compound, symmetry, system, theory, remark, result
K2HgF5, P4/mmm, -, DFT-r2SCAN, -, ΔE_f -2.09 eV atom⁻¹
ordered Mg0.5Hg0.5Se, "I-42d, tetragonal", -, DFT-PBEsol, -, ΔE_f -0.70 eV atom⁻¹
ordered Ti0.5Hf0.5, "P4/mmm, tetragonal", -, DFT (LDA), -, D(E) averaged from about 0.2 eV below to about 0.2 eV above E_F 1.847 states/eV per atom; average v_F 3.240 10⁵ m/s
N1 Ti6, "P-31m, trigonal", +0.5% (0001) biaxial strain, DFT-r2SCAN, without LO-TO splitting, highest phonon wavenumber at q = 0 (without LO–TO splitting) 549 cm^-1
lutetium fluoride (LuF3), "P-3m1, trigonal", -, DFT-PBEsol, doubtful: two programs disagree under PBEsol, maximum phonon frequency at Γ (simulation cell) 443.1 cm^-1
WC-type ZrS, P-6m2, "+2% biaxial strain in the (10-10) plane, other dimensions held", DFT-r2SCAN, -, D(E) averaged from about 0.2 eV below to about 0.2 eV above E_F 0.079 states/eV per atom; total energy per atom referenced to zero strain 15.10 meV per atom; mean in-plane normal stress in the tension-positive convention 6.505 GPa
Pb2 S1 Se2 Sn2 Te1, "Pmm2, orthorhombic", -, DFT-PBEsol, -, ΔE_f -0.42 eV atom⁻¹
Ga1 N4 Sc2 Y1, "R3m, rhombohedral", using the Sc2InGaN4 cell parameters, r2SCAN+D3(BJ), without LO-TO splitting, highest phonon wavenumber at q = 0 (without LO–TO splitting) 689 cm^-1
CuGa3P2S2, P-4m2, -, r2SCANh, -, calculated lowest direct bandgap 1.711 eV
KAu2PSe4, I222, -, DFT-HSE06, -, largest P–ligand distance in the first coordination shell 2.234 Å
Pt2 Si2 Ti1 Zr1, "P-4m2, tetragonal", -, sX-LDA, -, atomic volume 17.2 Å^3/atom
ZrSc2Pt3Pd3In3, Imm2, -1% biaxial strain in the (100) plane, DFT-r2SCAN, -, lowest zone-center optical phonon frequency (negative if imaginary) 11.99 cm^-1